Computed values

| crystal | symmetry | functional | net magnetic moment μ [Bohr magnetons per atom] |
|---|---|---|---|
| Ti5Si3C | P63/mcm | DFT (PBE) | 0.0 |
| Sr2AlOsO6 | Cmmm, no. 65 | DFT (r2SCAN) | 0.3 |
| Ca2MnGe2 | Cmcm, no. 63 | DFT (PBE) | 0.0 |
| Na2Hg3O4 | C2/m | DFT (r2SCAN) | 0.0 |
| double perovskite Ba2ScNbO6 | - | DFT (r2SCAN) | 0.0 |
| Cr2Se2Cl | Pnma, no. 62 | DFT (r2SCAN) | 1.4 |
| RbLi(NO3)2 | Cm, no. 8 | DFT (r2SCAN) | 0.0 |
| KSrTiOsO6 | F-43m | r2SCAN+rVV10 | 0.0 |
| ZrS2Br2 | C2/m, no. 12 | r2SCAN+rVV10 | 0.0 |
| Zr2Cu3Be14 | R-3m | DFT (r2SCAN) | 0.0 |
| cinnabar HgTe | - | rVV10 | 0.0 |
| Ra3NiO5 | I4/mcm, no. 140 | r2SCAN+U | 0.4 |